First-principles data

compound	symmetry	system	functional	remark	result
intermetallic LaRuIn	P31m, trigonal	neutral In_Ru (next to 6 In and 3 La), supercell of 27 atoms	r2SCAN	-	density of states within about 0.4 eV of the Fermi energy 0.672 states/eV per atom
WPd9Zn2	P4/mmm	Au substituting for Pd (site 3 of 4), 11.1% Au	r2SCAN	-	density of states within about 0.4 eV of the Fermi energy 0.464 states/eV per atom
Nb3Te2 (niobium telluride)	I4/mmm, tetragonal	neutral V_Nb (9-fold site), supercell of 25 atoms	vdW-DF-cx	-	density of states within about 0.4 eV of the Fermi energy 0.635 states/eV per atom
SrRh2O6	P-31m	Pt substituting for Rh, 1 in 6	MS-B86bl	-	density of states within about 0.4 eV of the Fermi energy 0.602 states/eV per atom; spin polarisation in the vicinity of the Fermi level -3.84 %; total spin moment ms of the cell 7.016 Bohr magnetons; largest single-site spin moment (m_max) 0.681 Bohr magnetons
Ta2WVS8	Imm2	neutral S vacancy (site 2 of 4), 24-atom cell	OFR2	-	density of states within about 0.4 eV of the Fermi energy 0.525 states/eV per atom
C1 S4 Se3 Y8	R-3m, rhombohedral	neutral S_Se, supercell of 32 atoms	PBEsol	-	density of states within about 0.4 eV of the Fermi energy 0.348 states/eV per atom
intermetallic Sr2CaPt8Pd	C2/m, monoclinic	neutral V_Pt (7-fold site), supercell of 36 atoms	r2SCAN	-	density of states within about 0.4 eV of the Fermi energy 0.572 states/eV per atom
intermetallic PtPd	P-6m2, hexagonal	neutral Pd_Pt, supercell of 36 atoms	r2SCAN+rVV10	-	density of states within about 0.4 eV of the Fermi energy 1.666 states/eV per atom
Co2ZrSi2 (cobalt zirconium silicide)	I4/mmm, tetragonal	Ga_Zr, 1 out of 5	r2SCAN	-	density of states within about 0.4 eV of the Fermi energy 0.495 states/eV per atom
intermetallic Ag2Cu3In	P3m1, trigonal	Mg_Ag (site 3 of 4), 1 out of 16	HSEsol	-	density of states within about 0.4 eV of the Fermi energy 0.260 states/eV per atom
Nb3Si2 (niobium silicide)	P4/mbm, tetragonal	-	PBEsol	-	density of states within about 0.4 eV of the Fermi energy 0.592 states/eV per atom
Hf2Ge	I4/mcm	La substituting for Hf, 1 in 16	r2SCAN+SOC	-	density of states within about 0.4 eV of the Fermi energy 0.461 states/eV per atom
intermetallic BaZnIn6	P4/mmm, tetragonal	neutral V_In (next to 5 In), supercell of 32 atoms	PBEsol	-	density of states within about 0.4 eV of the Fermi energy 0.319 states/eV per atom
Sb3 Se1 Zr5	P6_3/mcm, hexagonal	-	r2SCAN+SOC	-	density of states within about 0.4 eV of the Fermi energy 0.557 states/eV per atom
intermetallic MgAg6Bi	P-6m2, hexagonal	-	LDA	-	density of states within about 0.4 eV of the Fermi energy 0.336 states/eV per atom
BaGa3Si	I4mm	neutral Si vacancy, 45-atom cell	SOGGA	-	density of states within about 0.4 eV of the Fermi energy 0.314 states/eV per atom
SnW2MoS8	Pmm2	As substituting for S (next to 1 Mo and 2 W), 1 in 16	r2SCAN+D3(BJ)	-	density of states within about 0.4 eV of the Fermi energy 0.294 states/eV per atom
AgBiTe2	R-3m	-	r2SCAN	-	density of states within about 0.4 eV of the Fermi energy 0.153 states/eV per atom
CaCu6Sb4	P3	neutral Ca-on-Sb antisite (9-fold site), 33-atom cell	r2SCAN	-	density of states within about 0.4 eV of the Fermi energy 0.344 states/eV per atom
intermetallic ZrRuAu2	P4/mmm, tetragonal	neutral V_Zr, supercell of 32 atoms	rMS-RPBEl	doubtful	density of states within about 0.4 eV of the Fermi energy 0.582 states/eV per atom
intermetallic Mg2RuSn	P6_3/mmc, hexagonal	neutral Mg_Ru, supercell of 32 atoms	r2SCAN	doubtful: the average over energy may be far from the value at the Fermi level itself, and can even change the other way	density of states within about 0.4 eV of the Fermi energy 0.508 states/eV per atom
C3 Mo1 Si2	P6_3mc, hexagonal	-	HISS	-	density of states within about 0.4 eV of the Fermi energy 0.201 states/eV per atom
Ge2 Sb1 Se3	P-1, triclinic	Al_Ge (3-fold site), 1 out of 12	vdW-DF	-	density of states within about 0.4 eV of the Fermi energy 0.232 states/eV per atom
FeCoPt4Ni6	Immm	-	r2SCAN	-	density of states within about 0.4 eV of the Fermi energy 0.795 states/eV per atom; spin polarisation in the vicinity of the Fermi level -62.11 %; largest single-site spin moment (m_max) 3.330 Bohr magnetons; excess enthalpy over a mechanical mixture of Immm FePt5Ni6 and Immm FeCo5Ni6 -30.67 meV/atom
Sr2YRh4Sb3 (strontium yttrium rhodium antimonide)	P-4m2, tetragonal	neutral V_Sr, supercell of 30 atoms	r2SCAN	doubtful: the average over energy may be far from the value at the Fermi level itself, and can even change the other way	density of states within about 0.4 eV of the Fermi energy 0.625 states/eV per atom
Ti3FeAl3Si2 (titanium iron aluminum silicide)	P31m, trigonal	neutral Fe_Ti, supercell of 27 atoms	HSE06	doubtful: the cells may be in different spin or electronic states, so their differences needn't come from the stated change	density of states within about 0.4 eV of the Fermi energy 0.338 states/eV per atom
C1 Ge1 V2	R3m, rhombohedral	neutral v_C, supercell of 28 atoms	LDA	-	density of states within about 0.4 eV of the Fermi energy 0.648 states/eV per atom
TiZr2TaSe8 (titanium zirconium tantalum selenide)	P2/m, monoclinic	-	r2SCAN+D3(BJ)+SOC	-	density of states within about 0.4 eV of the Fermi energy 0.365 states/eV per atom
Ca1 Ge1 Ir2 Si1	I4mm, tetragonal	neutral V_Ca, supercell of 25 atoms	r2SCAN	-	density of states within about 0.4 eV of the Fermi energy 0.323 states/eV per atom
L12 TiRh3	-	W_Ti, 1 out of 8	MS0	-	density of states within about 0.4 eV of the Fermi energy 0.644 states/eV per atom
NbPtS4 (niobium platinum sulfide)	P-3m1, trigonal	Cl_S (next to 3 Nb), 1 out of 16	r2SCAN+D3(BJ)	-	density of states within about 0.4 eV of the Fermi energy 0.305 states/eV per atom
Ti2WMoS8	Imm2	neutral H interstitial, 24-atom cell	r2SCAN+D3(BJ)	doubtful: the average over energy may be far from the value at the Fermi level itself, and can even change the other way	density of states within about 0.4 eV of the Fermi energy 0.262 states/eV per atom